Calculations on Pt3Sn2Bi in Cmcm with r²SCAN yield a reflectance (450 nm) of 57 %, a reflectance (550 nm) of 65 %, a reflectance (633 nm) of 66 % and a reflectance (650 nm) of 66 %.

With r²SCAN, we obtain for CeLi2P2 in P-3m1 an electron effective mass of 24.00 electron masses.

With r2SCAN+U, we obtain for Pu4LiF10 in P-1 a calculated band gap of 0.0 eV.

Calculations on CuCs2PS4 in Fddd with r2SCAN + SOC yield a valence spin splitting of 0.00 meV, a valence spin splitting coefficient α of 0.00 eV Å, a conduction spin splitting of 0.00 meV and a conduction spin splitting coefficient α of 0.00 eV Å.

With r2SCAN shifted to the HSE06 gap, we obtain for HgAc2F8 in C2/m a refractive index at long wavelengths of 1.65, an electronic permittivity of 2.72, a refractive index at 589 nm of 1.66, a birefringence at long wavelengths of 0.026, a birefringence at 589 nm of 0.027 and a Abbe number of 71.

Calculations on CsRb2AsBr6 in P21/c with r2SCAN+rVV10 yield an electrons per atom (filled shells, Cs 5p) of 6.0, a band centre from the valence band top (filled shells, Cs 5p) of -7.11 eV, an electrons per atom (filled shells, Rb 4p) of 6.0, a band centre from the valence band top (filled shells, Rb 4p) of -9.46 eV, an electrons per atom (filled shells, As 4s) of 2.0 and a band centre from the valence band top (filled shells, As 4s) of -9.18 eV.

Calculations on Ca2AgZn4Al3 in P-4m2 with r²SCAN yield a volume of 20 Å³ per atom.

With r2SCAN+rVV10, we obtain for Ba3CuAg in C2/m (remark: metallic, and in good metals electrons carry most of the heat) a bulk over shear modulus of 1.74, a longitudinal sound speed of 2.28 km/s, a transverse sound speed of 1.30 km/s, a mean sound speed of 1.44 km/s, a Debye temperature of 125 K and a minimum lattice thermal conductivity of 0.23 W/(m K).

Calculations on CaLaPdAg in F-43m with r²SCAN yield a bulk modulus of 59 GPa.

Calculations on In4MgAgSe8 in R3m with r2SCAN+rVV10 yield a resistivity times mean free path along worst axis of 39.7 ×10⁻¹⁶ Ω m².

Calculations on MnZn2TeO6 in C2/c with r2SCAN+U yield an electrons per atom (filled shells, Zn 3d) of 9.9, a band centre from the valence band top (filled shells, Zn 3d) of -5.61 eV, an electrons per atom (filled shells, Mn 3d) of 5.2, a band centre from the valence band top (filled shells, Mn 3d) of -2.45 eV, an electrons per atom (filled shells, Te 5s) of 0.7 and a band centre from the valence band top (filled shells, Te 5s) of -11.10 eV.

Calculations on KPt3AlO8 in Cm with HSE06 yield a calculated least direct gap of 3.09 eV, a calculated band gap with spin-orbit coupling of 3.01 eV and a calculated least direct gap with spin-orbit coupling of 3.15 eV.

Calculations on ErMoO4F in P21/c with r2SCAN shifted to the HSE06 gap yield a refractive index at 589 nm (at 26° from c) of 1.96, a refractive index at 589 nm (at 49° from a) of 2.02 and a refractive index at 589 nm (along b) of 2.04.

With r²SCAN, we obtain for BiLuO3 in R3c a mean Bader basin volume (Lu) of 12.2 Å³, a mean Bader basin volume (Bi) of 19.9 Å³ and a mean Bader basin volume (O) of 14.7 Å³.

Calculations on PuAgBr6 in C2/m with r2SCAN+rVV10 shifted to the HSE06 gap yield a calculated onset above band gap of 0.32 eV, an onset of direct absorption at 10 per μm of 1.63 eV and an efficiency of an ideal solar cell 0.5 μm thick by direct absorption of 22.1 %.

Calculations on In5Ag4Sr2 in Fmmm with r²SCAN yield a resistivity times mean free path along worst axis of 21.7 ×10⁻¹⁶ Ω m².

With r2SCAN+U+rVV10, we obtain for VInCs2Br6 in Fm-3m a nearest neighbours (V–Br) of 2.56 Å, a nearest neighbours (In–Br) of 3.02 Å and a nearest neighbours (Cs–Br) of 3.95 Å.

Calculations on Tc2KO2F9 in P2/c with r2SCAN+rVV10 yield a quadrupole coupling size (Tc) of 59.8 MHz, a highest NQR line (Tc) of 9.97 MHz, a field gradient Vzz (O) of -4.39 ×10²¹ V/m², a field gradient's asymmetry (O) of 0.09, a quadrupole coupling size (O) of 2.72 MHz and a highest NQR line (O) of 0.814 MHz.

Calculations on C16H11N3O2 in P-1 with r2SCAN+rVV10 yield a volume of 10 Å³ per atom.

Calculations on Zr3Ni2AuAl3 in P-62m with r²SCAN yield an absorption of a small sphere in water (400 to 700 nm) of 13 μm²/μm³ and an absorption of a small sphere in water (700 to 1350 nm) of 4.3 μm²/μm³.

With r²SCAN, we obtain for BiCuZrS4 in Imma a bulk modulus of 71 GPa.

Calculations on Pt3Sc2 in Fdd2 with r²SCAN yield a colour CIELAB (L*) of 79, a colour CIELAB (a*) of -1, a colour CIELAB (b*) of 1 and a colour CIELAB (C*) of 1.

Calculations on BiSb11 in Cm with r2SCAN+rVV10 yield an electrons per atom (filled shells, Bi 6s) of 1.9, a band centre from the Fermi level (filled shells, Bi 6s) of -11.33 eV, an electrons per atom (filled shells, Bi 6p) of 3.0, a band centre from the Fermi level (filled shells, Bi 6p) of -3.35 eV, an electrons per atom (filled shells, Sb 5s) of 1.8 and a band centre from the Fermi level (filled shells, Sb 5s) of -9.51 eV.

With r2SCAN+rVV10, we obtain for C9H11FN2O5 in P21 a volume of 9 Å³ per atom.

Calculations on Pd8SbP2 in C2/m with r²SCAN yield a states at the Fermi level of 0.32 per eV per atom.

Calculations on CaV3P4O14 in P21/c with r2SCAN+U yield an electron density of states mass of 0.55 m_e, an effective density of conduction states at 300 K of 1e+19 per cm³, a distance to the next conduction band of its spin of 0.29 eV, a hole density of states mass of 24 m_e, an effective density of valence states at 300 K of 2.9e+21 per cm³ and a distance to the next valence band of its spin of 0.00 eV.

Calculations on AlRh4La2Ge3 in P-4m2 with r²SCAN yield a mean Bader charge (La) of 1.59 e, a mean Bader charge (Rh) of -1.15 e, a mean Bader charge (Al) of 1.62 e and a mean Bader charge (Ge) of -0.06 e.

Calculations on Rb2Cd3Cl8 in C2/m with r2SCAN+rVV10 yield a hole mass (along b) of 7.8 m_e and a hole mass (along c) of 12 m_e.

With r2SCAN+rVV10 shifted to the HSE06 gap, we obtain for PuInMgCl6 in P-31c a refractive index at 589 nm (across c) of 1.79 and a refractive index at 589 nm (along c) of 1.77.

With r2SCAN+rVV10, we obtain for gadolinium tritelluride (GdTe3) in Cmcm a log moment slope with log volume of 0.01 and a hydrostatic bulk modulus of 39.4 GPa.

With r²SCAN, we obtain for NiEuH3 in Pm-3m a site moments (Eu) of 6.65 μB.

Calculations on Mn2LiSbO6 in R3 with r2SCAN+U shifted to the HSE06 gap yield a refractive index at 589 nm (across c) of 3.49 and a refractive index at 589 nm (along c) of 3.15.